Relaxed structures from a DFT study of a Ge dangling bond (backed by two O and one Ge) near the interface of GeO2 on Ge(001) (model 2)

They can include metastable forms and reference structures, such as a clean host or a free molecule. Learned potentials proposed many of the starting structures, and made any amorphous part.

A reaction's end (ClGe124H4O64, net moment 1 μB), relaxed in HSE06:
193
Lattice="11.3532 0 0 0 11.3532 0 -0.3471 0.6245 28.2975" pbc="T T T"
O 11.111 2.553 0.063
Ge 4.57 4.362 0.127
O 6.227 8.2 0.117
Ge 7.639 1.702 0.205
O 0.656 8.385 0.176
O 4.004 9.819 0.308
O 9.85 10.184 0.871
O 9.538 4.545 1.011
Ge 5.217 8.988 1.325
Ge 2.9 5.707 1.459
Ge 11.062 9.042 1.531
Ge 5.861 2.865 1.557
Ge 8.71 11.359 1.627
Ge 2.25 0.785 1.745
Ge 0.382 2.461 1.73
Ge 8.4 5.744 1.658
Ge 4.127 7.317 2.84
Ge 9.809 7.347 2.849
Ge 6.904 10.174 2.805
Ge 1.362 4.418 2.858
Ge 4.191 1.673 2.952
Ge 1.29 10.251 2.989
Ge 9.928 1.527 3.108
Ge 6.972 4.411 3.087
Ge 11.252 5.88 4.231
Ge 5.572 0.201 4.331
Ge 2.715 8.723 4.289
Ge 8.314 8.71 4.257
Ge 8.462 3.012 4.41
Ge 2.796 3.119 4.373
Ge 5.541 5.938 4.352
Ge 11.266 0.15 4.556
Ge 9.889 4.475 5.749
Ge 1.289 7.294 5.708
Ge 4.159 10.121 5.737
Ge 6.985 1.611 5.775
Ge 1.386 1.652 5.795
Ge 4.146 4.528 5.808
Ge 6.998 7.307 5.766
Ge 9.737 10.076 5.781
Ge 8.43 5.87 7.147
Ge 2.766 0.198 7.174
Ge 8.38 0.183 7.194
Ge -0.065 3.057 7.182
Ge 5.571 3.061 7.168
Ge 2.696 5.915 7.186
Ge 5.566 8.719 7.169
Ge 11.195 8.667 7.15
Ge 1.281 10.134 8.529
Ge 4.156 1.635 8.597
Ge 9.834 1.62 8.569
Ge 1.317 4.469 8.628
Ge 6.999 4.472 8.576
Ge 4.147 7.309 8.59
Ge 9.824 7.258 8.614
Ge 6.97 10.136 8.616
Ge 2.698 8.732 9.941
Ge 5.566 0.229 10.004
Ge 2.733 3.039 10.034
Ge 8.409 3.043 9.969
Ge -0.117 5.853 10.043
Ge 5.559 5.863 10.004
Ge 8.381 8.677 10
Ge -0.11 11.545 9.989
Ge 4.112 10.146 11.349
Ge 1.298 1.611 11.442
Ge 6.972 1.678 11.408
Ge 9.797 4.423 11.44
Ge 1.335 7.307 11.391
Ge 9.821 10.096 11.389
Ge 4.16 4.456 11.468
Ge 6.957 7.281 11.45
Ge 8.34 11.514 12.715
Ge 2.743 5.919 12.834
Ge -0.102 8.675 12.802
Ge 5.457 8.708 12.782
Ge 2.758 11.539 12.813
Ge -0.14 3.015 12.867
Ge 5.571 3.048 12.912
Ge 8.375 5.836 12.856
Ge 6.878 10.161 14.121
Ge 9.735 1.501 14.165
Ge 1.302 4.519 14.214
Ge 9.881 7.218 14.227
Ge 1.375 10.06 14.184
Ge 4.165 1.553 14.294
Ge 4.108 7.339 14.34
Ge 6.957 4.499 14.387
Ge 8.224 8.586 15.354
Ge 2.755 3.103 15.524
Ge -0.048 11.505 15.465
Ge 8.348 2.916 15.599
Ge 5.498 11.386 15.749
Ge -0.116 5.838 15.758
Ge 5.846 6.305 15.775
Ge 2.657 8.697 15.785
O 7.108 7.477 16.156
H 3.602 3.95 16.485
Ge 1.157 1.793 16.741
O 8.812 9.506 16.74
Ge 10.071 4.002 16.903
Ge 6.943 1.549 17.021
Ge 10.429 10.043 17.191
Ge 1.073 7.425 17.257
Ge 4.009 10.075 17.301
O -0.023 2.907 17.509
O 5.29 6.167 17.47
O -0.057 8.662 17.846
O 6.019 2.564 18.175
Ge 2.55 0.556 18.297
O 9.258 4.355 18.468
O 4.5 8.838 18.52
O 9.947 11.096 18.527
Ge 8.271 11.584 18.564
O 1.721 6.646 18.738
Ge 5.281 7.308 18.804
O 3.31 2.065 18.933
O 7.158 10.284 18.924
Ge 4.931 2.275 19.504
O 1.52 11.094 19.469
O 6.747 7.698 19.704
Ge 10.059 4.311 19.981
O 4.394 6.316 19.971
O 5.181 0.747 20.307
O 10.884 5.785 20.309
Ge 1.294 5.95 20.274
Ge 7.238 9.256 20.319
Cl 8.318 1.256 20.518
O 10.939 2.907 20.468
O 1.949 4.319 20.523
O 5.226 3.556 20.645
H 8.22 3.198 20.893
O 8.85 9.156 20.953
O 8.576 4.101 21.075
Ge 5.009 5.196 21.142
Ge 1.167 11.279 21.153
Ge 1.06 3.081 21.411
O 10.838 11.06 21.466
O 1.778 1.518 21.592
O 6.342 9.984 21.642
O 1.676 6.881 21.692
O 6.523 5.766 21.816
O 1.998 9.982 21.928
Ge 5.659 11.566 21.884
Ge 9.735 9.969 22.227
O 4.049 8.228 22.448
Ge 7.856 4.972 22.532
O 3.914 5.293 22.485
O 6.392 1.553 22.713
Ge 3.068 6.792 22.744
O 9.225 5.937 22.881
Ge 3.372 9.767 22.939
O 4.338 11.193 22.949
O 0.598 3.655 22.98
O 10.367 8.606 23.109
O 8.775 10.95 23.311
O 7.536 3.83 23.759
Ge 9.364 7.396 23.845
O 7.693 7.902 24.015
Ge 6.686 2.367 24.215
O 0.642 11.02 24.233
H 1.313 10.343 24.433
O 2.738 6.808 24.456
O 2.847 9.585 24.607
Ge 0.95 3.303 24.653
O 2.599 2.755 24.767
Ge 8.48 11.217 25.01
O 7.814 1.473 25.175
O 5.354 2.912 25.17
O 10.257 7.074 25.275
O -0.094 2.112 25.372
O 0.685 4.823 25.415
Ge 3.363 8.12 25.44
O 5.109 8.189 25.361
Ge 6.824 8.48 25.432
O 7.191 10.181 25.576
Ge 0.144 11.766 25.718
Ge 3.825 2.788 25.998
O 9.876 11.156 26.05
Ge 10.765 5.697 26.199
O 9.362 4.711 26.528
O 7.524 7.541 26.713
O 3.849 1.326 26.953
O 3.504 4.16 27.024
O 2.557 8.069 26.955
O 1.291 11.389 26.976
H 6.632 1.845 27.223
O 0.137 6.375 27.612
O 5.322 6.143 27.665
Ge 2.696 11.812 27.979
Ge 9.162 3.894 28.077
Ge 1.295 7.593 28.116
Ge 6.606 7.239 28.178

A reaction's end (ClGe124H3O64), relaxed in HSE06:
192
Lattice="11.3532 0 0 0 11.3532 0 -0.3471 0.6245 28.2975" pbc="T T T"
O 11.109 2.516 0.086
Ge 4.567 4.335 0.133
Ge 7.644 1.678 0.191
O 6.233 8.18 0.166
O 0.662 8.369 0.201
O 4 9.814 0.335
O 9.846 10.157 0.9
O 9.533 4.496 1.048
Ge 5.205 8.973 1.346
Ge 2.894 5.693 1.448
Ge 11.062 9.015 1.548
Ge 5.865 2.835 1.559
Ge 8.398 5.719 1.65
Ge 8.702 11.341 1.631
Ge 2.252 0.757 1.754
Ge 0.379 2.436 1.75
Ge 4.115 7.29 2.848
Ge 6.9 10.154 2.818
Ge 1.364 4.401 2.86
Ge 9.806 7.314 2.856
Ge 4.194 1.647 2.96
Ge 1.288 10.227 3.001
Ge 9.919 1.501 3.12
Ge 6.969 4.391 3.084
Ge 11.254 5.854 4.241
Ge 5.572 0.179 4.347
Ge 2.711 8.697 4.302
Ge 8.315 8.685 4.264
Ge 8.456 2.992 4.416
Ge 2.801 3.099 4.376
Ge 5.539 5.914 4.358
Ge 11.264 0.127 4.567
Ge 1.288 7.268 5.723
Ge 4.158 10.091 5.748
Ge 1.39 1.63 5.8
Ge 6.986 1.588 5.789
Ge 9.889 4.445 5.756
Ge 4.149 4.503 5.817
Ge 7 7.281 5.772
Ge 9.739 10.049 5.79
Ge 2.769 0.178 7.183
Ge 8.387 0.159 7.204
Ge -0.056 3.033 7.194
Ge 5.576 3.041 7.182
Ge 8.437 5.848 7.157
Ge 2.703 5.889 7.2
Ge 11.199 8.648 7.168
Ge 5.576 8.692 7.185
Ge 1.29 10.113 8.543
Ge 4.163 1.61 8.605
Ge 9.844 1.592 8.58
Ge 1.322 4.445 8.64
Ge 7.01 4.447 8.587
Ge 9.83 7.235 8.626
Ge 4.157 7.277 8.604
Ge 6.981 10.112 8.627
Ge 2.747 3.017 10.045
Ge 8.427 3.022 9.982
Ge 5.578 5.841 10.021
Ge 2.715 8.713 9.954
Ge 8.393 8.658 10.014
Ge -0.094 11.527 10.006
Ge 5.58 11.563 10.017
Ge -0.106 5.835 10.058
Ge 6.992 1.652 11.418
Ge 1.355 7.285 11.398
Ge 4.129 10.126 11.361
Ge 9.835 10.073 11.398
Ge 1.314 1.595 11.457
Ge 4.179 4.424 11.478
Ge 9.812 4.402 11.454
Ge 6.971 7.263 11.465
Ge 8.372 11.503 12.736
Ge 2.773 5.903 12.844
Ge -0.077 8.656 12.811
Ge 5.483 8.703 12.8
Ge 2.781 11.524 12.825
Ge -0.114 3.008 12.885
Ge 5.605 3.029 12.934
Ge 8.391 5.817 12.872
Ge 6.908 10.149 14.143
Ge 9.761 1.501 14.182
Ge 1.338 4.507 14.23
Ge 9.914 7.188 14.23
Ge 1.394 10.044 14.19
Ge 4.201 1.528 14.307
Ge 4.133 7.327 14.346
Ge 6.987 4.476 14.414
Ge 8.263 8.562 15.354
Ge 2.796 3.084 15.534
Ge -0.028 11.494 15.47
Ge 8.4 2.916 15.638
Ge -0.08 5.824 15.777
Ge 5.866 6.291 15.786
Ge 2.682 8.687 15.796
Ge 5.574 11.411 15.787
O 7.153 7.438 16.133
H 3.65 3.937 16.481
Ge 1.205 1.762 16.745
O 8.84 9.463 16.744
Ge 10.128 3.99 16.95
Ge 7.008 1.565 17.093
Ge 10.429 10.054 17.198
Ge 1.088 7.428 17.271
Ge 4.029 10.098 17.282
O 0.034 2.871 17.5
O 5.286 6.193 17.464
O -0.013 8.696 17.839
O 5.998 2.609 18.132
Ge 2.594 0.566 18.336
O 9.292 4.369 18.446
O 4.549 8.873 18.48
O 9.978 11.135 18.507
O 1.72 6.649 18.734
Ge 8.308 11.636 18.684
Ge 5.3 7.329 18.812
O 3.339 2.083 18.925
O 7.216 10.286 18.917
Ge 4.96 2.333 19.511
O 1.573 11.073 19.485
O 6.769 7.717 19.692
O 4.412 6.357 19.976
Ge 9.901 4.348 20.073
O 5.226 0.789 20.279
O 10.838 5.812 20.274
Ge 1.227 5.955 20.271
Ge 7.255 9.272 20.326
Cl 8.336 1.311 20.547
O 10.887 2.959 20.462
O 1.915 4.344 20.529
O 5.18 3.61 20.651
O 8.465 4.199 21.013
O 8.853 9.153 20.982
Ge 5.027 5.252 21.177
Ge 1.151 11.3 21.157
Ge 0.997 3.109 21.39
O 10.824 11.059 21.449
O 1.741 1.549 21.558
O 6.33 10.005 21.625
O 1.64 6.927 21.658
O 6.48 5.829 21.935
Ge 5.674 11.601 21.866
O 1.954 10.009 21.971
Ge 9.736 9.979 22.251
Ge 7.889 4.961 22.449
O 4.026 8.261 22.444
O 3.859 5.33 22.465
O 6.392 1.561 22.733
Ge 3.024 6.83 22.715
Ge 3.366 9.806 22.93
O 4.319 11.237 22.894
O 0.573 3.652 22.987
O 9.219 5.948 22.957
O 10.37 8.63 23.151
O 8.775 10.969 23.328
O 7.515 3.894 23.763
Ge 9.349 7.414 23.867
O 7.698 7.992 24.026
Ge 6.713 2.422 24.199
O 0.64 11.061 24.244
O 2.699 6.863 24.434
H 1.318 10.389 24.431
Ge 0.947 3.318 24.65
O 2.874 9.644 24.616
O 2.599 2.771 24.766
Ge 8.467 11.25 25.019
O 7.825 1.512 25.179
O 5.373 2.898 25.203
O 10.225 7.112 25.326
O -0.076 2.141 25.427
O 0.679 4.844 25.41
Ge 3.354 8.153 25.421
O 5.102 8.203 25.411
Ge 6.817 8.521 25.439
O 7.179 10.223 25.62
Ge 0.133 11.786 25.734
Ge 3.831 2.781 25.986
O 9.866 11.183 26.068
Ge 10.755 5.712 26.191
O 9.365 4.713 26.552
O 7.514 7.562 26.716
O 2.547 8.084 26.945
O 3.836 1.321 26.958
O 3.496 4.136 27.042
O 1.272 11.377 27.001
H 6.627 1.804 27.222
O 0.135 6.36 27.624
O 5.326 6.118 27.691
Ge 2.689 11.8 27.974
Ge 9.172 3.873 28.08
Ge 1.297 7.583 28.096
Ge 6.608 7.226 28.17
